{"compound": "Zr2PtNi", "space_group": "Pmn21", "method": "HSE06", "ΔH_f [eV per atom]": -0.85}
{"compound": "Fe6IrPtAl8", "space_group": "I4/mmm", "method": "MACE-MPA-0 (machine-learned potential)", "ΔH_f [eV per atom]": -0.50}
{"compound": "yttrium germanide Y5Ge4", "space_group": "C2/m, no. 12", "method": "MACE-MPA-0 (machine-learned potential)", "ΔH_f [eV per atom]": -0.82}
{"compound": "intermetallic TiBi2", "space_group": "Fddd, no. 70", "method": "vdW-DF3-opt1", "remark": "doubtful: it includes the strain energy of another functional's geometry", "ΔH_f [eV per atom]": -0.19}